Calculated properties

r²SCAN ΔSCF on r²SCAN+rVV10 geometries run on Ru(0001)-(2×2) with 0.25 ML of O in hcp sites, C atom (bonded to 3 H and C; one of 2 alike) of intact adsorbed tricarbonyl(2,3-dimethylbutadiene)ruthenium, 0.99 nm⁻² coverage (remark: not checked against measurements; at best metastable, as a reacted form is lower) finished: initial-state part of the C 1s shift (relative to C bonded to 3 H and C in gaseous Ru(dmbd)(CO)3, after adding the adsorbate-free surface's work function) = 0.63 eV